Formula  Symmetry  System  Theory  Remark  Result
NH2/NH-terminated β-Si3N4(0001) with 6.0 NH2 nm⁻² and 6.0 NH nm⁻²  -  Hf atom (in H6HfN3; bonded to 3 N, and to 2 N of the surface) of the adsorbed product of the step N-Hf(NH2)2(NEtMe)* + NH3 → N-Hf(NH2)3* + HNEtMe (earlier: Hf(NEtMe)4 binds at N-H and loses NEtMe as HNEtMe, then NH3 replaces the grafted group's NEtMe with NH2, releasing HNEtMe (twice)), 0.67 nm⁻² coverage  r2SCAN+rVV10  the product may have lower forms  shortest bond length Hf-N 2.04 Å; longest bond length Hf-N 2.10 Å; shortest bond length Hf-N (to the surface) 2.13 Å; longest bond length Hf-N (to the surface) 2.53 Å; height above the adsorbate-free surface's top heavy atom 1.5 Å
4H-silicon carbide  -  C self-interstitial complexed with a Ti-on-Si substitution, 4H polytype, charge 0, Cs symmetry, atom: the defect's C, with 1 C, 1 Si and 1 Ti as neighbours  DFT (r2SCAN)  -  on-site force constant (stiffest axis, with all other atoms held) 69.5 eV/Å²; on-site force constant (middle axis, with all other atoms held) 21.3 eV/Å²; on-site force constant (softest axis, with all other atoms held) 8.79 eV/Å²
reaction intermediate (ZrF4 + SiH2 → Zr(SiH2F)F3, insertion, gas phase)  -  2S+1 = 1, both reactant-side and product-side bonds present  ωB97M-V//ωB97X-D3(BJ)  not checked against measurements  enthalpy at 298 K relative to the separated reactants -103.0 kJ/mol
AuAl  P21/m  Au-Al divacancy, cell with β = 92°  RPBE + transition-state theory with r2SCAN vibrations  the same calculation in r2SCAN missed its lab check on diffusion in compounds; a lower path may exist  log10 of the defect's own diffusion coefficient in cm²/s at 300 °C (across (001)) -7.3
model 4 of a 4H-SiC slab with SiO2-covered polar surfaces  -  C dangling bond (backed by three C, a C on a Si site of the top layer) (charge +1; 1.2 Å into the 4H-SiC from the interface at the Si face (0001) of 4H-SiC; nearest its centre are C at 0.0 Å, C at 1.5 Å and C at 1.5 Å) in a stack  PBEsol on HSE06 geometries  atoms' shifts narrowly missed their lab check; one small model of the interface  initial-state C 1s binding-energy shift caused by the defect (one atom 0.0 Å from the defect's centre) 1.95 eV; initial-state C 1s binding-energy shift caused by the defect (mean over 3 atoms 1.5 Å from the defect's centre) 1.00 eV; initial-state Si 2p binding-energy shift caused by the defect (mean over 2 atoms 2.7 Å from the defect's centre) 0.81 eV; initial-state Si 2p binding-energy shift caused by the defect (one atom 2.8 Å from the defect's centre) 0.80 eV; initial-state C 1s binding-energy shift caused by the defect (one atom 2.8 Å from the defect's centre) 0.57 eV; initial-state Si 2p binding-energy shift caused by the defect (mean over 4 atoms 3.0 Å from the defect's centre) 0.58 eV
aluminum nitride (AlN)  -  Al vacancy, charge -1, spin 1, about Cs symmetry, nucleus: N with 4 Al at 1.88 to 1.90 Å, 2.91 Å from the atom with the most spin, mean of 2 alike  r2SCAN on HSE06 geometries  -  quadrupole coupling eQVzz/h of ¹⁴N -0.06 MHz; net spin on the atom (in its Voronoi cell) 0.037 electrons
silicon (Si)  -  interstitial Fe complexed with a substitutional Ga dopant, charge +1, spin 2, about Cs symmetry, nucleus: Si with 4 Si at 2.35 to 2.42 Å and 1 Fe at 2.46 Å, 2.46 Å from the atom with the most spin, mean of 2 alike  r2SCAN on HSE06 geometries  the isotropic part lacks core polarization  isotropic ²⁹Si hyperfine coupling a -0.26 MHz; axial ²⁹Si hyperfine coupling b (A∥ = a + 2b) 1.22 MHz
interstitial H atom near the interface of Al2O3 with GaN(0001)  -  GaN side of interface 2, 3.5 Å in, N face (000-1) against Al2O3, bonds to 1 N when q = +1, to 3 Ga when q = -1  hybrid DFT (HSE06)  one site in one model; its depth differs with its charge; this method missed its lab check  transition level above valence band of GaN (+1/-1) 3.01 eV; transition level below conduction band of GaN (+1/-1) 0.20 eV; transition level above valence band of amorphous Al2O3 (+1/-1) 4.49 eV; transition level below conduction band of amorphous Al2O3 (+1/-1) 0.95 eV
monoclinic ZrO2(-111) ALD starting surface with 4.5 bridging hydroxyls (OH) per nm²  -  reaction O-H* + SiH2(NEt2)2 → O-SiH2(NEt2)* + HNEt2 (first ligand exchange), lateral cell area of 1.33 nm²  ωB97M-V//r2SCAN+rVV10  not checked against measurements; the by-product is still bonded  reaction energy (from the separated reactants to the adsorbed products, before desorption) -1.54 eV; desorption energy of the gaseous product 0.94 eV
Os_Pt point defect in suspended monolayer 1T-PtSe2  -  -  hybrid DFT (HSE06)  a charge is only barely stable; such values missed their lab check  transition level above valence band (+1/0) 0.06 eV; transition level below conduction band (+1/0) 1.92 eV; transition level relative to the vacuum level (+1/0) -6.08 eV
amorphous In-Ga-Zn oxide (In:Ga:Zn = 2:1:1)  -  O atom (bonded to 1 In, 1 Ga and 2 Zn at 1.92 to 2.11 Å), defect-free, quenched sample 1  DFT (r2SCAN)  such values missed their lab check; a learned potential made the glass  quadrupole coupling C_Q of ¹⁷O 2.88 MHz; field-gradient asymmetry η 0.64
the reaction CH3C* → CH2C* + H* on Rh(111)  -  -  r2SCAN+rVV10//rev-vdW-DF2  not checked against measurements; the slab's lower magnetic state isn't used  reaction energy (each species adsorbed separately) 0.14 eV
Mo(CH2CHCHCH2)(CH2CHCCH2)* → Mo(CH2CHCHCH2)* + CH2CHCCH2* on Mo(110)  -  -  optB88-vdW//rev-vdW-DF2  this method puts whole depositions too far uphill  reaction energy (each species adsorbed separately) -0.34 eV
amorphous InGaZnO4 of low density (4.75 g/cm³)  -  O atom (bonded to 1 Ga and 2 Zn at 1.81 to 1.92 Å) (the higher in coupling of 2 such), defect-free, quenched sample 4  HSE06 on r2SCAN geometries  such values missed their lab check; a learned potential made the glass  quadrupole coupling C_Q of ¹⁷O 4.99 MHz
amorphous oxide with a metal composition of In:Ga:Zn = 1:2:1  -  Ga atom (bonded to 5 O; to 4 O without the defect; 3.94 Å from the defect) at an O vacancy (charge +2; the missing O was bonded to 1 In and 2 Ga; nearest metals In at 1.8 Å, Ga at 2.1 Å, Ga at 2.9 Å, Zn at 3.2 Å and Ga at 3.3 Å)  DFT (r2SCAN)  such values missed their lab check; a learned potential made the glass  quadrupole coupling C_Q of ⁷¹Ga -35.1 MHz; field-gradient asymmetry η 0.39
hydroxylated anatase TiO2(001) bearing 4.7 terminal OH groups per nm²  -  etch step *Ti + *OH + HBr(g) → *Ti-Br + H2O(g) (HBr turning OH into H2O), A = 1.28 nm² per surface cell  r2SCAN+rVV10  -  length of the new Ti-Br bond in the product 2.54 Å
cyclo[CH(SiH)CHCHCHCH] adsorbed on Ni/Si-terminated NiSi(010) (axes b < a < c)  -  -  r2SCAN+rVV10//rev-vdW-DF2  the same calculation in rev-vdW-DF2 missed its lab check  formation energy (against SiH4(g), CH4(g) and H2(g)) 3.94 eV
reaction Ru(tmm)(CO)3* → Ru(tmm)(CO)2* + CO* on Ru(10-11)  -  tmm: trimethylenemethane  r2SCAN+rVV10//rev-vdW-DF2  the same calculation in rev-vdW-DF2 missed its lab check; the saddle is mainly another motion than the bond's breaking  activation barrier from the adsorbed reactant 0.20 eV; energy of the transition state relative to the gas-phase reactant -4.77 eV
e + TiH2Cl2 → H + TiHCl2+ + 2e (dissociative ionization, gas phase)  -  -  B2GP-PLYP-D3(BJ)//ωB97X-D3(BJ)  not checked against measurements; a ground state's spin is unsure  thermochemical threshold energy at 0 K 10.78 eV
the (011) surface of non-polar orthorhombic (Pbcn) HfO2  -  bare, lowest termination found  r2SCAN+rVV10  not checked against measurements  surface energy 2.07 J/m²
gaseous RhCl(PF3)2⁺  -  doublet, cation of: chlorobis(trifluorophosphine)rhodium  ωB97X-D3(BJ)  -  Hirshfeld charge on the Rh atom 0.47 e; Hirshfeld charge on the Cl atom -0.15 e; least positive Hirshfeld charge on one trifluorophosphine ligand 0.29 e; most positive Hirshfeld charge on one trifluorophosphine ligand 0.39 e; Hirshfeld spin population on the Rh atom 0.97; Hirshfeld spin population on the Cl atom 0.00
Zn0.67Mg0.33O (wurtzite), In content 8.33% of cation sites, compensating cation vacancies 4.17% of cation sites  -  σ = 0, monodomain, single SQS configuration, Zn26Mg16In4O48  DFT (r2SCAN)  not checked against measurements  elastic constant C11 190 GPa; elastic constant C12 118 GPa; elastic constant C13 95 GPa; elastic constant C33 104 GPa; elastic constant C44 46 GPa
indium phosphide (InP)  -  Pt-on-In substitution, N_defect = 1e20 cm^-3, charge state -1, free-carrier scattering omitted  r2SCAN + T-matrix and Boltzmann transport  this method missed its lab check on dopants that give free carriers; the defect's scattering is probably a little low; rough, as its electronic state depends on the k-points  lattice thermal conductivity at 300 K (with only the defect's force-constant change) 22.0 W/(m K)
α-quartz silica  P3221, trigonal  interstitial H complexed with a Si vacancy, charge -3, atom: O with 1 Si at 1.54 Å, 1.7 Å from the defect  DFT (r2SCAN)  -  Bader charge of O (ground state) -1.55 e; change in the Bader charge of O (from the perfect crystal) 0.07 e
W  Im-3m  under a constant hydrostatic pressure of 8 GPa, in tension along [111], other stresses relaxed, stress and strain counted from the hydrostatic state  DFT (r2SCAN)  -  strain enthalpy (at 1% tensile strain) 2.0 meV/atom; strain enthalpy (at 2.5% tensile strain) 12.2 meV/atom; strain enthalpy (at 5% tensile strain) 44.3 meV/atom; strain enthalpy (at 7.5% tensile strain) 92.7 meV/atom; strain enthalpy (at 10% tensile strain) 153.0 meV/atom; strain enthalpy (at 12.5% tensile strain) 222.4 meV/atom
splitting of a free SiH2Br2 molecule into neutral SiHBr2 and H fragments  -  -  CCSD(T)//ωB97X-D3(BJ)  not checked against measurements  bond dissociation energy at 0 K 3.82 eV
amorphous HfAl2O5  -  reaction Al-O + NH3 → Al-NH2 + H-O of one molecule with one Al-O bond, lowest found in a search over such bonds  r2SCAN on r2SCAN+rVV10 geometries  barely checked against measurements; a learned potential made the glass; probably about 0.2 eV too low, to judge by coupled cluster on molecules; the search is unsure in glasses with a metal; includes a lasting rearrangement of the glass  transition-state energy (relative to the free gas and the empty glass) 0.89 eV
OH-terminated α-Al2O3(0001) with 15.3 bridging OH nm⁻²  -  band of the bend of OH bonded to two Al (the highest in wavenumber of 4 such; 6 modes per cell) at the reacting site before the step O-H* + O-MoF5* → (O)2MoF4* + HF (earlier: MoF6 binds at O-H and loses F as HF), A_cell = 1.4 nm²  DFT (PBEsol)  not checked against measurements; rough, from few k-points  infrared intensity (per cell, summed over both in-plane directions) 1000 km/mol
reaction Rh(acac)2* → Rh(CH3C(O)CHC(CH2)O)(acac)* + H* on Si-terminated MnP-type RhSi(011) (axes b < a < c)  -  acac: acetylacetonate  optB88-vdW//rev-vdW-DF2  this method puts whole depositions too far uphill  reaction energy (each species adsorbed separately) 0.28 eV
amorphous TiSi2O6  -  reaction Ti-O + H2O → Ti-OH + H-O of one molecule with one Ti-O bond, at one 2.18 Å bond picked for a low transition state and for a low product, with the attacked Ti bonded to 6 O, and the leaving O to 3 Ti at angles of 92° and 98° to the bond, with the molecule beside it, before it reacts  r2SCAN+rVV10  a learned potential made the glass; other bonds change too  distance from the attacked Ti to the leaving O 3.46 Å; distance from the attacked Ti to the molecule's O 2.42 Å; distance from the molecule's O to the transferred H 0.99 Å; distance from the leaving O to the transferred H 2.52 Å
zinc-blende boron nitride  -  Na-on-B substitution  hybrid DFT (HSE06)  this charge state isn't settled  distance from the Na atom to its nearest neighbour, N (charge -2) 1.88 Å; displacement of the Na atom from the lattice site (charge -2) 0.00 Å
HfCl4(NH3)⁻(g) → HfCl4⁻(g) + NH3(g)  -  -  ωB97M-V//ωB97X-D3(BJ)  not checked against measurements  dissociation energy at 0 K 0.59 eV